Computed values

- clean Cu(111) surface, reaction Hf(NMe2)4 → C8H23HfN4* + H* (by C-H scission; Hf(NMe2)4 = tetrakis(dimethylamido)hafnium) at a full inhibitor layer of 1,3-dimethylimidazol-2-ylidene (bound by IMe → C5H7N2* + ½ H2; 3.4 per nm²), 1.48 nm² cell, gas at 10 Pa: transition-state theory on optB88-vdW//r2SCAN+rVV10 (remark: not checked against measurements; a product has no bond to the surface, and might desorb; its electronic state is in doubt; the inhibitors move aside, over an unknown barrier; with estimated vibrations) decadic logarithm of the reverse reaction rate constant, k in s⁻¹, at 250 °C 6.0
- Si at a Σ = 11 (113)[1$\bar{1}$0] symmetric tilt GB in body-centred cubic Mo, one solute atom per 0.99 nm²: r2SCAN (remark: not checked against measurements) energy change on moving the solute from a substitutional site in bulk Mo to the free-surface site where cleavage leaves it -1.65 eV
- MgSiO$_{3}$ with an amorphous structure, reaction Si-O + HF → Si-F + H-O of one molecule with one Si-O bond, at one 1.61 Å bond picked as typical, with the attacked Si bonded to 4 O, and the leaving O to 2 Si and 1 Mg at angles of 126° and 130° to the bond: rev-vdW-DF2 on r2SCAN+rVV10 geometries (remark: the same calculation in r2SCAN+rVV10 missed its lab check on reaction energies; a learned potential made the glass; other bonds change too; the search is unsure in glasses with a metal; the attacked bond doesn't fully break) product-state energy with the free molecule plus empty glass as the zero of energy (negative = more stable) 0.15 eV
- non-crystalline In–Ga–Zn oxide with [In]:[Ga]:[Zn] = 1:2:1, Ga atom (bonded to 4 O; 3.84 Å from the defect) at interstitial H (charge -1; as H on metal; nearest metals Zn at 1.6 Å, In at 1.9 Å, Ga at 2.8 Å, In at 2.9 Å and In at 2.9 Å): r2SCAN (remark: not checked against measurements; a learned potential made the glass; usually not the lowest form at this charge; without the cell's charged background, about 0.2 eV higher per unit of positive charge; with the core hole its sign may differ) initial-state ΔBE(Ga 1s) vs. the Ga mean in the defect-free film -0.27 eV, Ga 1s binding energy shift in the initial-state approximation, relative to the same atom without the defect 0.00 eV
- Pca21-phase Hf$_{0.5}$Zr$_{0.5}$O$_{2}$ doped with 3.12% Y and 3.12% Sc (cation-site basis) and containing 1.56% compensating O vacancies (O-site basis), stress-free, one quasi-random Hf15Zr15YScO63 cell, single domain, axis 1 the long one and 3 along the polarization as counted from fluorite: r2SCAN+rVV10 (remark: not checked against measurements) elastic modulus C44 86 GPa, elastic modulus C55 85 GPa, elastic modulus C66 121 GPa
- C at the coincidence boundary between Cu (111) and hexagonal wurtzite AlN (000$\bar{1}$) terminated by N, one solute atom per 0.72 nm², matched at 13:9 surface cells, rotated by 13.9°, AlN strained by -2.2% and -2.2%: r2SCAN (remark: this method missed its lab check; an idealized interface, with no sites tried inside the AlN; may not be fully relaxed; the conductor would break within itself first; the fracture surfaces are metastable) Rice-Wang ΔW$_{sep}$ per solute, solute retained on the cleaved Cu surface (< 0 embrittling) -0.89 eV, solute-induced change in work of separation, with the solute on the Cu side after fracture -0.20 J/m²
- the gas-phase abstraction AlH(CH3)2 + CH3 → AlH(CH2)(CH3) + CH4: transition-state theory with Eckart tunneling on ωB97M-V//ωB97X-D3(BJ) log10 k at 100 °C (high-pressure limit, k in cm³ molecule⁻¹ s⁻¹) -18.8, log10 k at 200 °C (high-pressure limit, k in cm³ molecule⁻¹ s⁻¹) -17.7, log10 k at 300 °C (high-pressure limit, k in cm³ molecule⁻¹ s⁻¹) -16.8, log10 k at 400 °C (high-pressure limit, k in cm³ molecule⁻¹ s⁻¹) -16.2
- non-crystalline In–Ga–Zn oxide with [In]:[Ga]:[Zn] = 2:1:2, O atom (bonded to 3 In and 1 Zn; 2.45 Å from the defect) at an O vacancy holding one H (charge +1; as H on metal; the missing O was bonded to 2 In and 2 Zn; nearest metals In at 2.1 Å, In at 2.3 Å, Zn at 2.5 Å, Zn at 3.1 Å and In at 3.7 Å): HSE06 on r2SCAN geometries (remark: such values missed their lab check; a learned potential made the glass) ¹⁷O NMR quadrupolar coupling parameter C_Q 2.48 MHz
- Ni(CH$_{2}$CCH$_{2}$) adsorbed on Ni-terminated δ-Ni$_{2}$Si(100) (axes b < a < c): rev-vdW-DF2 (remark: this method missed its lab check) energy of formation from Ni(s), CH$_{4}$(g) and H$_{2}$(g) 2.90 eV
- Ta (Im$\bar{3}$m), in shear on (112) along [11-1], other stresses relaxed: PBEsol (remark: not checked against measurements; the functionals may not fail in the same way) engineering shear strain at peak shear stress 42 %
- W$_{5}$Si$_{3}$ (I4/mcm), V$_{Si}$ defect, site of multiplicity 4 and symmetry 422: PBEsol + dilute-defect thermodynamics (remark: the same calculation in r2SCAN missed its lab check on diffusion in compounds) apparent defect formation energy at 300 °C, stoichiometric composition 0.88 eV, apparent defect formation energy at 300 °C, 0.2 at.% excess Si 1.83 eV, apparent defect formation energy at 300 °C, 0.2 at.% excess W 0.52 eV
- N(CH$_{3}$)$_{2}$* + H$_{2}$O* → HN(CH$_{3}$)$_{2}$* + OH* on W(110): harmonic transition-state theory on RPBE//rev-vdW-DF2 log10 of the forward rate constant in site⁻¹ s⁻¹ at 200 °C and unit coverages 8.8, log10 of the forward rate constant in site⁻¹ s⁻¹ at 300 °C and unit coverages 9.4, log10 of the forward rate constant in site⁻¹ s⁻¹ at 400 °C and unit coverages 9.9, log10 of the backward rate constant in site⁻¹ s⁻¹ at 300 °C and unit coverages 5.7
- non-crystalline In–Ga–Zn oxide with [In]:[Ga]:[Zn] = 1:3:6, Zn atom (neighbours O at 1.93, 1.95, 1.99 and 2.03 Å; nearest metal Zn at 2.75 Å; 4.84 Å from the defect) at an O vacancy (charge +1; the missing O was bonded to 4 Zn; nearest metals Zn at 1.9 Å, Zn at 2.0 Å, Zn at 2.8 Å, Zn at 2.9 Å and Zn at 3.2 Å): HSE06 on r2SCAN geometries (remark: not checked against measurements; a learned potential made the glass; the isotropic part lacks core polarization; this form is never the stable one in HSE06) A$_{iso}$(⁶⁷Zn) 9.4 MHz, smallest-magnitude principal value of the ⁶⁷Zn hyperfine tensor 8.9 MHz, principal value of A(⁶⁷Zn) with the second-largest magnitude 9.0 MHz, largest-magnitude principal value of the ⁶⁷Zn hyperfine tensor 10.2 MHz
- monoclinic HfO$_{2}$, space group P21/c, with Gd on 12.5% and Ta on 12.5% of cation sites, stress-free, one quasi-random Hf24Gd4Ta4O64 cell: HSE06 mean static dielectric constant at fixed strain 18.5, lowest principal static dielectric constant at constant strain 15.2, intermediate principal static dielectric constant (strain-clamped) 19.0, largest eigenvalue of the static dielectric tensor at fixed strain 21.2
- amorphous SiO$_{2}$ dried to 1.4 free OH per nm², with strained Si atoms exposed, aniline adsorbed, 1.45 nm² cell: ωB97M-V//r2SCAN+rVV10 (remark: not checked against measurements; one patch of a glass that a learned potential made; the slab has a lower form) molecular adsorption energy, E(surface + molecule) − E(surface) − E(molecule) -1.86 eV
- restructured a-Ta$_{2}$O$_{5}$ with OH groups after adsorption of 3.1 HF molecules per nm², 1.27 nm² cell: RPBE//r2SCAN+rVV10 (remark: one patch of a glass that a learned potential made) vacuum level offset between the modified and unmodified surfaces (modified minus unmodified), referenced to the bulk-like region of the slab 0.39 eV
- the sublimation 1/2 Cu2(C7H12N3)2(s) → CuC7H12N3(g) (C7H12N3 has SMILES C1CN=C2[N-]CCCN2C1), molecular crystal, space group P21/c, 2 formula units per primitive cell: r2SCAN+rVV10//rev-vdW-DF2 (remark: the same calculation in rev-vdW-DF2 missed its lab check on differences between like compounds) electronic energy change on sublimation (no vibrational terms) 334.8 kJ/mol, sublimation enthalpy ΔH$_{sub}$ at 298 K 328.4 kJ/mol
- gaseous RuCl(CO)⁻, triplet, anion of: carbonylchlororuthenium: B2GP-PLYP-D3(BJ)//ωB97X-D3(BJ) (remark: the singlet is spin-contaminated, so the true gap is probably about twice this) singlet–triplet electronic energy gap (E$_{S}$ − E$_{T}$) 0.31 eV
- CH$_{3}$NC(CH$_{2}$)NCH$_{2}$* → CH$_{3}$NCCH$_{2}$* + CH$_{2}$N* reaction on silicon-terminated MnP-type RhSi(011) (axes b < a < c): rev-vdW-DF2 (remark: not checked against measurements) Δ$_{r}$E for separately adsorbed species 0.10 eV
- polar orthorhombic (Pca21) Hf$_{0.5}$Zr$_{0.5}$O$_{2}$ with Sc on 6.25% of the cation sites and compensating vacancies on 1.56% of the O sites, (111) film at -1% biaxial strain, one quasi-random Hf15Zr15Sc2O63 cell, single domain, axis 1 the long one and 3 along the polarization as counted from fluorite: LDA (remark: not checked against measurements) piezoelectric tensor element e33 -1.55 C/m2, piezoelectric tensor element e31 -0.75 C/m2, piezoelectric tensor element e32 -1.44 C/m2, piezoelectric tensor element e15 -0.08 C/m2, piezoelectric tensor element e24 0.75 C/m2
- ferroelectric orthorhombic phase of HfO$_{2}$ with 12.5% Ce on cation sites, the dopants filling neighbouring cation layers perpendicular to [100] one after another, stress-free, Hf28Ce4O64 cell, single domain, axis 1 the long one and 3 along the polarization as counted from fluorite: HSE06 (remark: not checked against measurements) piezoelectric tensor element e33 -1.60 C/m2, piezoelectric tensor element e31 -1.89 C/m2, piezoelectric tensor element e32 -1.62 C/m2, piezoelectric tensor element e15 -0.29 C/m2, piezoelectric tensor element e24 0.54 C/m2
- CH3CH2CH2CH2 adsorbed on Si-terminated C49-TiSi2(021) (axes a < c < b): rev-vdW-DF2 (remark: this method missed its lab check) formation energy relative to CH$_{4}$(g) and H$_{2}$(g) 1.51 eV
- Ni substituting for Si at the asymmetric 104° grain boundary (2 -3 5)/(-1 0 -1) in MnP-type NiSi, lowest arrangement found, 3.16 antisite atoms per nm²: LAK + Landauer transport (remark: the same calculation in r2SCAN missed its lab check on pure metals' clean boundaries; includes any change in the boundary's own structure; a lower structure may exist; may not be converged) ΔRA relative to the clean boundary -0.157 fΩ m²
- monoclinic HfO2 (P21/c), Ti on Hf's site, charge +1, spin 1/2, about C1 symmetry, nucleus: Ti with 7 O at 1.88 to 2.24 Å, part of the defect, 2.07 Å from the atom with the most spin: HSE06 spin-up minus spin-down electron count in the atom's Voronoi cell -0.034 electrons, site-projected net spin of s character (PAW sphere) -0.002 electrons, l = 1 component of the spin population in the atom's PAW sphere -0.003 electrons, N$_{d}$↑ − N$_{d}$↓ in the atom's PAW sphere -0.033 electrons